{"formula": "tetragonal Hf2CuSb3", "sg": "P-4m2, No. 115", "xc": "r2SCAN", "net magnetic moment [μB/atom]": 0.00}
{"formula": "orthorhombic TlO(NO3)", "sg": "Pcca, No. 54", "xc": "r2SCAN+rVV10", "net magnetic moment [μB/atom]": 0.00}
{"formula": "monoclinic AcAlSi", "sg": "C2/m, No. 12", "xc": "r2SCAN", "net magnetic moment [μB/atom]": 0.00}
{"formula": "tetragonal Pd6P", "sg": "I4/mmm, No. 139", "xc": "r2SCAN", "net magnetic moment [μB/atom]": 0.00}
{"formula": "manganosite (MnO)", "xc": "r2SCAN+U", "net magnetic moment [μB/atom]": 0.00}
{"formula": "BaCrO4", "sg": "I-42m", "xc": "r2SCAN+rVV10", "net magnetic moment [μB/atom]": 0.00}
{"formula": "tetragonal RaYbSbH", "sg": "P4/nmm, No. 129", "xc": "r2SCAN+rVV10", "net magnetic moment [μB/atom]": 0.00}
{"formula": "rhombohedral Lu2C", "sg": "R-3m, No. 166", "xc": "PBE", "net magnetic moment [μB/atom]": 0.06}